Calculated properties

HSE06 on r²SCAN geometries predicts that a Ga atom (bonded to 5 O; 3.99 Å from the defect) at interstitial H (charge -1; as a hydroxyl; nearest metals Ga at 2.6 Å, In at 2.7 Å, In at 2.8 Å, In at 3.0 Å and In at 3.4 Å) in amorphous In-Ga-Zn oxide (In:Ga:Zn = 3:2:1) (remark: such values missed their lab check; a learned potential made the glass; it may ionize in a larger cell; metals trap two of the electrons, and in HSE06 such forms are almost never as stable as charge +1) has a ⁷¹Ga quadrupole coupling constant (C_Q) of -11.4 MHz. r²SCAN+rVV10//rev-vdW-DF2 predicts that the reaction Al(C2H5)(acac)* → Al(acac)* + C2H5* on Al/Cu-terminated η2-CuAl(001) (axes b < c < a) (acac: acetylacetonate) (remark: the same calculation in rev-vdW-DF2 missed its lab check; the barrier may be too low, as DFT didn't follow the whole path; a much lower path may exist) has an activation energy (Ea) relative to the adsorbed reactant state of 1.78 eV. LAK ΔSCF on r²SCAN geometries predicts that an In atom (neighbours O at 2.02, 2.04, 2.16 and 2.38 Å; H at 1.78 Å; nearest metal Zn at 3.11 Å; 1.78 Å from the defect) at an O vacancy holding two H (charge 0; as two H on metals; the missing O was bonded to 3 In; nearest metals In at 2.1 Å, In at 2.2 Å, In at 2.2 Å, In at 3.0 Å and In at 3.4 Å) in amorphous In-Ga-Zn oxide (In:Ga:Zn = 4:1:1) (remark: not checked against measurements; a learned potential made the glass) has a XPS chemical shift ΔEb of the In 3d level relative to its mean in the defect-free film of -0.14 eV. rev-vdW-DF2//r²SCAN+rVV10 gives a neutral P atom on N's site in clean InN(0001) surface with indium adatoms in a (2×2) arrangement (1.30 nm² cell) (remark: r2SCAN+rVV10 missed its lab check; its electronic state is in doubt) an energy change on moving the atom from the sixth layer to the second layer of -0.66 eV. GGA-PBEsol gives the band of the Hf-O stretch of O bonded to Ga and Hf (mixed with the Ga-O stretch of O bonded to Ga and Hf; one mode per cell) at the reacting site after the step O-H* + HfCl4 → O-HfCl3* + HCl on amorphous InGaZnO4 with 6.9 OH/nm² (1.2 nm² cell) (remark: one small patch, and a learned potential made the glass; the product may have lower forms) a mean length of the bonds involved in the stretch of 1.868 angstrom. PW6B95-D3(BJ)//ωB97X-D3(BJ) gives the gas-phase protolysis Ir(CH3O)F5 + CH3OH → Ir(CH3O)2F4 + HF (remark: the same calculation in ωB97M-V missed its lab check on transition metals' reaction enthalpies; strong spin-orbit coupling is left out) an enthalpy of reaction at 298 K of -58.5 kJ/mol. r²SCAN+rVV10//rev-vdW-DF2 predicts that the reaction Al(CH2CHCH2)(N(CH3)2)2* → Al(N(CH3)2)2* + CH2CHCH2* on Al-terminated Ni2Al3(10-11) (remark: this method puts whole depositions too far uphill) has a reaction energy with each species adsorbed separately of -0.37 eV. RPBE ΔSCF on r²SCAN+rVV10 geometries predicts that an F atom (bonded to 2 Cu of the surface; one of 2 alike) of reacted XeF2 (split into Xe (on Cu) and 2 × F (on Cu)) on pristine copper (100) substrate (coverage 0.99 per nm²) (remark: its lab check passed, but had no case like this; other products may be lower) has an EB(F 1s) (EF = 0, calibrated to one experimental line) of 682.86 eV. r²SCAN predicts that an O atom (bonded to 2 Ga and 1 Zn; to 2 Ga and 2 Zn without the defect; 3.72 Å from the defect) at an O vacancy (charge +2; the missing O was bonded to 2 Ga and 1 Zn; nearest metals Zn at 2.4 Å, Ga at 2.5 Å, Ga at 2.8 Å, Ga at 2.9 Å and Zn at 3.3 Å) in amorphous ternary oxide containing gallium and zinc in a mole ratio of 2 to 1 (remark: such values missed their lab check; a learned potential made the glass; the sign means little, as η is near 1) has a ¹⁷O quadrupolar coupling constant C_Q of -6.40 MHz and a ηQ of 0.94. binary-encounter-Bethe (BEB) theory on G0W0 levels//ωB97X-D3(BJ) predicts that gaseous BMe3(NHMe2) (name: (dimethylamine)trimethylboron) (remark: this method missed its lab check) has a maximum total electron ionization cross section σ_max of 21.3 Å². r²SCAN+rVV10 gives a neutral Sb atom on Si's site in clean P/Si(001)-2×1 (2.36 nm² cell) (remark: a carrier lies partly on the slab's underside; includes a rearrangement of the surface) a Hirshfeld charge of the Sb atom (in the third atomic layer (under a dimer row)) of 0.11 e. G0W0@ωB97X-D3(BJ)//ωB97X-D3(BJ) predicts that gaseous C5F12 (name: perfluoropentane) has a binding energy of occupied level 7 counted down from the HOMO, degenerate levels counted once of 17.2 eV, a binding energy of occupied level 8 counted down from the HOMO, degenerate levels counted once of 17.5 eV, a binding energy of occupied level 9 counted down from the HOMO, degenerate levels counted once of 17.9 eV, a binding energy of occupied level 10 counted down from the HOMO, degenerate levels counted once of 18.2 eV and a binding energy of occupied level 11 counted down from the HOMO, degenerate levels counted once of 19.8 eV. LAK on r²SCAN geometries gives a Zn atom (bonded to 5 O; 3.37 Å from the defect) at an O vacancy (charge +2; the missing O was bonded to 2 In, 1 Ga and 1 Zn; nearest metals In at 2.3 Å, Zn at 2.5 Å, Ga at 2.8 Å, In at 2.8 Å and Ga at 3.0 Å) in amorphous phase of In-Ga-Zn-O with 1:1:2 cation stoichiometry (remark: such values missed their lab check; a learned potential made the glass; the sign means little, as η is near 1) a ⁶⁷Zn NQCC (C_Q) of 17.0 MHz. LAK on r²SCAN geometries gives an In atom (bonded to 6 O; 3.92 Å from the defect) at an O vacancy holding one H (charge +1; as H on metal; the missing O was bonded to 3 In; nearest metals In at 2.2 Å, In at 2.5 Å, In at 2.6 Å, In at 2.8 Å and Ga at 3.0 Å) in amorphous ternary oxide containing indium and gallium in a mole ratio of 3 to 1 (remark: such values missed their lab check, which had only other elements; a learned potential made the glass) a ¹¹⁵In C_Q of 152 MHz. r²SCAN predicts that Fe(i) in ZrO2 (Pca21) (remark: this charge state isn't settled) has a Bader charge on Fe for defect charge state q = +2 of 1.18 e and a Bader charge on Fe for defect charge state q = 0 of 0.66 e. rev-vdW-DF2//r²SCAN+rVV10 predicts that the ligand transfer F* + SiCl2(CH3)2 → Cl* + SiFCl(CH3)2, which hands Cl to a top Pb atom (originally bonded to 7 F) on (111) surface of β-PbF2 (1.35 nm² cell) (remark: r2SCAN+rVV10 missed its lab check on barriers; a barrierless path may exist; a lower path may exist) has a ΔE‡ relative to the initial state of 0.28 eV and an ETS relative to the separated reactants of -0.04 eV.